{"formula": "nitrogen incorporated in place of oxygen in an amorphous Ga-Zn-O network (Ga-to-Zn ratio of 1 to 1)", "xc": "HISS", "remark": "a learned potential made the glass; not checked against measurements, and a related check on crystals missed; a single hole may be bound too weakly", "spread (standard deviation) of the effective U across sites [eV]": 0.48}